{"formula": "NbP", "sg": "F-43m", "xc": "r2SCAN meta-GGA", "electronic DOS in a window of about ±0.2 eV centered on the Fermi energy [states/eV per atom]": 1.033, "Fermi-surface average of v_F [10⁵ m/s]": 3.118, "ΔE relative to I41md [meV per atom]": 933.5}
{"formula": "ScNa₃F₂I₄", "sg": "I4/mmm", "xc": "r2SCAN meta-GGA", "hole effective mass (harmonic mean over directions) [m_0]": 1.911}
{"formula": "Ge₂Al₂Te₅", "sg": "P3̄m1", "case": "under biaxial strain of -2.4% in the (0001) plane", "xc": "rev-vdW-DF2", "lattice parameter a [Å]": 4.006, "c lattice constant [Å]": 17.17, "mass density [g cm⁻³]": 5.826, "mean NN distance [Å]": 2.836, "shortest bond length from Te to its first coordination sphere [Å]": 2.704, "d_max from Te to its first coordination shell [Å]": 2.969}
{"formula": "Co₆PtMn", "sg": "P4/mmm", "case": "with the lattice vectors of MnFeCo₆", "xc": "DFT-LDA", "theoretical E_gap [eV]": 0.0}
{"formula": "ordered Si₀.₅Ge₀.₅", "sg": "P3̄m1", "xc": "r2SCAN meta-GGA", "Debye characteristic temperature from elastic data [K]": 474.0}
{"formula": "Al₅ScAg₆O₁₂", "sg": "P3̄1m", "xc": "MACE-MPA-0 (machine-learned potential)", "elastic constant C44 [GPa]": 30.11}
{"formula": "NaGeVO4", "sg": "Pnma", "xc": "PBE+U", "lattice parameter a [Å]": 10.61, "lattice parameter b [Å]": 6.124, "c lattice constant [Å]": 5.160}
{"formula": "CdV2Se4", "sg": "Fd-3m", "xc": "HSEsol", "largest atomic spin magnetic moment [Bohr magnetons]": 1.984}
{"formula": "ordered Si₀.₅Ge₀.₂₅Sn₀.₂₅", "sg": "Pmm2", "xc": "DFT (PBEsol)", "d_max from Sn to its first coordination shell [Å]": 2.596}
{"formula": "V2Te3", "sg": "R-3", "case": "+2% biaxial strain in the (0001) plane", "xc": "PET-OMat-S (machine-learned potential)", "total energy per atom referenced to zero strain [meV per atom]": 4.450, "average in-plane normal stress (+ tensile, − compressive) [GPa]": 1.393}
{"formula": "Ti₂Si₃C₃Sn₂", "sg": "R3m", "xc": "DFT (PBEsol)", "electronic DOS in a window of about ±0.2 eV centered on the Fermi energy [states/eV per atom]": 0.498}
{"formula": "Nb₅S₄", "sg": "I4/m", "xc": "GFN1-xTB (tight binding)", "wavenumber of the lowest-lying optical phonon at the Brillouin zone centre (negative if imaginary) [1/cm]": 65.43}